Simulation summary

Neutral interstitial Pb in Zr5Pb3Se in P63/mcm, hexagonal (simulation box of 36 atoms) was studied in PBEsol, where its density of states within about 0.4 eV of the Fermi level equals 0.508 states/eV per atom.
Within DD-RSH-CAM, Ni-site Co in PdNiF6 in R-3, rhombohedral (1-in-4 replacement) is found to have a theoretical widest gap near the Fermi level of 2.618 eV, a theoretical gap between filled and empty levels of 2.618 eV, a net spin moment of the cell of 9 μB and a largest spin moment on one atom of 2.793 μB.
MgY3Ir2RhZn2 in Amm2, orthorhombic was studied in HSE06, where its theoretical band gap equals 0.00 eV.
A (10-11)-oriented film of BaFe2H6 (thickness t ≈ 9 Å (ordered-cell indices), F substitution at the outermost H sites) was studied in vdW-DF-cx, where its net moment equals 0.61 μB per atom.
Within r²SCAN+rVV10, a neutral Al antisite on the Ti site in TiRu2Al in P4/mmm, tetragonal (vs. pure elements, 32 atoms/cell) (remark: doubtful: it includes the strain energy of another functional's geometry) is found to have a defect formation energy of 0.20 eV.
Sc2Ge in P4/nmm, tetragonal was studied in MACE-MPA-0 (machine-learned potential), where its lowest optical phonon at the zone centre (negative if imaginary) equals 96.45 cm⁻¹.
Within MACE-MPA-0 (machine-learned potential), Pd-site Sb (site 2 of 2) in Pd2Al in Pnma, orthorhombic (1-in-16 replacement) is found to have a substitution energy of 1.58 eV.
A (10-10)-oriented surface of CsKNa2Te2 in P-3m1, trigonal (t_film = 13.9 Å) was studied in PBEsol, where its ionization potential equals 4.05 eV.
Within r2SCAN, Cu substituting for Ni in Zr2Ni2Ag in P4/mbm (1 in 12) is found to have a density of states within about 0.4 eV of the Fermi level of 0.717 states/eV per atom.
A (110)-oriented film of Fr3Bi (~10 Å thick, outermost Fr replaced by Na) was studied in HISS (remark: doubtful), where its density of states within about 0.2 eV of the Fermi level equals 0.470 states/eV per atom.
Within PET-OMat-S (machine-learned potential), a neutral missing Al atom in Al2S3 in I41md, tetragonal (supercell of 40 atoms, under sulfur-rich conditions) is found to have a defect formation energy of 1.80 eV.
Within HSE06, Ta substituting for Y in β-Y2Si2O7 in C2/m (1 in 6) is found to have a lattice constant a of 6.821 Å, a lattice constant b of 8.986 Å, a lattice constant c of 4.690 Å, a mean distance from the doped site to its 6 nearest neighbours of 2.160 Å and a change in volume per atom of -1.736 %.
Within PBEsol, a neutral missing O atom (site 6 of 8) in Mg3In2SnO8 in Cm, monoclinic (vs. pure elements, 28 atoms/cell) is found to have a defect formation energy of 3.62 eV.
Within rVV10, a 2D sheet of ScSbSe2Te in Cm, monoclinic (2 monolayers) (remark: doubtful: the gap is so narrow that the bands may be inverted) is found to have a hole mass (harmonic mean over directions) of 0.911 m_e.
Within LDA, a (110)-oriented surface of SnSi3C2Ge2 in Fmm2, orthorhombic (t_film = 4.9 Å) is found to have a theoretical band gap of 0.68 eV.
Within LDA, LuGaO3 in R-3c, rhombohedral is found to have a mean electron mass of 0.38 electron masses.